r2SCAN gives HfSe in No. 109 an a-axis lattice constant of 3.543 Å, a c-axis length of 12.27 Å, a mass density of 11.11 g/cm³, a mean distance to the closest neighbouring atom of 2.705 Å and an average distance between Se and its 6 nearest neighbours of 2.706 Å.
r2SCAN gives Fe incorporated on the Ni sublattice (next to 3 Al, 1 Cu, 4 Hf and 3 Ni) in Hf2Ni3CuAl2 in No. 156 (dopant: Fe, 8.33%) an a-axis lattice constant of 4.081 Å, a c-axis length of 7.993 Å, an average distance from the dopant site to its 11 nearest neighbors of 2.610 Å and an atomic volume change ΔΩ/Ω0 of 0.064 %.
r2SCAN gives N incorporated on the S sublattice in luzonite Cu3AsS4 (site fraction 1/16) an a-axis lattice constant of 5.206 Å, a c-axis length of 10.38 Å, an average distance from the dopant site to its 4 nearest neighbors of 1.930 Å and an atomic volume change ΔΩ/Ω0 of -3.008 %.
r2SCAN predicts that Ba3Pt7Cu2 in No. 166 has an a-axis lattice constant of 5.579 Å and a c-axis length of 26.29 Å.
r2SCAN gives Ba2SrAlO in No. 123 an a-axis lattice constant of 5.538 Å, a c-axis length of 5.069 Å, a mass density of 4.328 g/cm³, a mean distance to the closest neighbouring atom of 2.872 Å and an average distance between Al and its 12 nearest neighbours of 3.808 Å.
r2SCAN gives LaZnSi in No. 194 an a-axis lattice constant of 4.208 Å and a c-axis length of 17.67 Å.
r2SCAN gives O incorporated on the Br sublattice in rock-salt RbBr in No. 225 (site fraction 1/16) an a-axis lattice constant of 6.874 Å, an average distance from the dopant site to its 6 nearest neighbors of 3.203 Å and an atomic volume change ΔΩ/Ω0 of -2.311 %.
r2SCAN predicts that Zn incorporated on the Ir sublattice in pyrite-type IrO2 (site fraction 1/16) has an a-axis lattice constant of 4.882 Å, an average distance from the dopant site to its 6 nearest neighbors of 2.064 Å and an atomic volume change ΔΩ/Ω0 of 0.042 %.